compound & symmetry & system & method & remark & calculated E$_{gap}$ [eV] & experiment \\
\hline
InScO & R$\bar{3}$m & - & HSE06 & - & 0.00 & - \\
ordered Ta$_{0.25}$Nb$_{0.75}$S$_{2}$ & Immm & - & HISS & doubtful: the cells may differ in a second way, such as a distortion that only some of them made, so their differences needn't come from the stated change & 0.00 & - \\
CuAuSrGe$_{2}$ & I$\bar{4}$m2 & (100) facet, d$_{slab}$ = 4.3 Å & r²SCAN+SOC & - & 0.00 & - \\
Mo$_{3}$WSe$_{4}$Te$_{4}$ & Cm & 2D form, 1-layer-thick film & HSE06+D3 & - & 1.86 & - \\
Pt5Sn & Cmmm & (100) surface, 10.0 Å film & HSE06 & - & 0.00 & - \\
Au4SiGeO6 & P1 & - & M05 & - & 3.00 & - \\
Ag$_{2}$Au$_{4}$Pd$_{5}$ & P$\bar{1}$ & (100) facet, d$_{slab}$ = 9.5 Å & HSEsol & - & 0.00 & - \\
FeRhS4 & P21/c & (010) surface, 11.0 Å film & HSE06 & doubtful & 0.96 & - \\
Cd$_{2}$Cs$_{2}$SPo$_{2}$ & C2/m & (010) facet, d$_{slab}$ = 9.4 Å & HSE06 & - & 2.15 & - \\
Rh3Sn4 & R-3m & - & HSE06 & - & 0.00 & - \\
SnNb$_{2}$ & I4/mmm & (001) facet, d$_{slab}$ = 9.1 Å & HSE06 & - & 0.00 & - \\
beta-LiSn & I41/amd & (001) surface, 17.1 Å film & HSE06 & - & 0.00 & bulk LiSn (phase not stated): band gap 0 eV (metallic, no gap) \\
NiIr$_{2}$Ge$_{4}$ & - & (001)-cut slab, thickness ≈ 11 Å, indices referred to the ordered cell, Ru substituted for the outermost Ir & HISS & - & 0.00 & - \\
ScB$_{4}$ & P4/mbm & (100) facet, d$_{slab}$ = 13.8 Å & HSE06 & - & 0.00 & - \\
AgInSe2 & Pna21 & (100) surface, 11.0 Å film & HISS & - & 1.95 & bulk AgInSe2 (chalcopyrite, I-42d): band gap 1.2 eV (298 K) \\
AgY$_{2}$Se & Cmcm & - & PBEsol & - & 0.00 & - \\
Pb4STe3 & C2/m & (100) surface, 21.8 Å film & r²SCAN & - & 1.06 & - \\
WYN$_{3}$ & Pmc2$_{1}$ & (010) facet, d$_{slab}$ = 5.9 Å & HSE06 & - & 2.44 & - \\
Sn$_{5}$AgSb$_{4}$ & I4/mmm & (100) facet, d$_{slab}$ = 9.0 Å & HISS & - & 0.00 & - \\
Rh$_{2}$WMg & P4/mmm & - & HSE06 & - & 0.00 & - \\
Ag$_{4}$ScCa$_{2}$Ge$_{3}$ & P$\bar{4}$m2 & - & HISS & - & 0.00 & - \\
Ni6SbTe2 & I4mm & (100) surface, 5.6 Å film & HSE06 & - & 0.00 & - \\
Ca2Hf3O8 & C2/m & - & HSE06 & - & 5.86 & - \\
Ta3TiC4 & I4/mmm & (100) surface, 8.8 Å film & PBEsol & - & 0.00 & - \\
NiRu$_{3}$Mo$_{2}$ & P3m1 & (11$\bar{2}$0) facet, d$_{slab}$ = 8.1 Å & r²SCAN & - & 0.00 & - \\
FePTe & P2$_{1}$/c & (001) facet, d$_{slab}$ = 11.0 Å & HISS & - & 0.00 & - \\
AlZn$_{4}$Sc$_{5}$ & P4/mmm & (101) facet, d$_{slab}$ = 13.0 Å & vdW-DF3-opt2 & - & 0.00 & - \\
CuNiMg$_{4}$ & P4/mcc & - & HSE06 & - & 0.00 & - \\
Sn$_{2}$In$_{3}$PtY$_{3}$ & - & (10$\bar{1}$0)-cut slab, thickness ≈ 13 Å, indices referred to the ordered cell, Ge substituted for the outermost Sn & HSE06 & - & 0.00 & - \\
Al$_{3}$La$_{3}$Si & Imm2 & (010) facet, d$_{slab}$ = 6.6 Å & HSE06 & - & 0.00 & - \\
Sn$_{4}$NiLa$_{2}$ & Amm2 & (110) facet, d$_{slab}$ = 8.0 Å & HSE06 & - & 0.00 & - \\
FeLiO$_{3}$ & Pnna & (100) facet, d$_{slab}$ = 9.5 Å & PBEsol+DMFT & not the ground state & 0.85 & - \\